InGaAl4N6 (indium gallium aluminum nitride) (Cm, monoclinic), neutral interstitial gallium, pure-element reservoirs, 24-atom supercell; PBEsol; defect formation enthalpy ΔH_f: 7.88 eV
SnO2 (tin oxide) (I4/m, tetragonal); SevenNet-l3i5 (machine-learned potential); E_f: -1.57 eV per atom [measured: SnO2 (P42/mnm): formation enthalpy = -138.7 kcal/mol (298 K, CO/CO2 equilibrium)]
W2C (tungsten carbide) (P-31m, trigonal), phosphorus on the carbon site (site 1 of 2), 1-in-9 replacement; PBEsol; D(E) averaged from about 0.4 eV below to about 0.4 eV above E_F: 0.591 states/eV per atom
Si3N4, (0001) film, about 7 Å thick, with As for the outermost N; HSE06@PBE; ionization potential (IP): 5.86 eV
Zr-Ir compound Zr2Ir (I4/mcm, tetragonal); LDA; D(E) averaged from about 0.4 eV below to about 0.4 eV above E_F: 1.087 states/eV per atom
CoNiSi4 (P4/mmm), neutral Co vacancy, 24-atom cell; optB86b-vdW; D(E) averaged from about 0.4 eV below to about 0.4 eV above E_F: 0.230 states/eV per atom
AlInO3 (R3c), W substituting for In, 1 in 8; PBEsol; cell length a: 5.148 angstrom; c-axis length: 13.33 angstrom; mean dopant-site bond length (CN = 6): 2.101 angstrom; per-atom volume change ΔV/V_0: 0.229 %
In3NPAs (Cm), (010) surface, 4.0 Å film; MACE-MPA-0+D3(BJ) (machine-learned potential); E_surf: 0.66 J/m2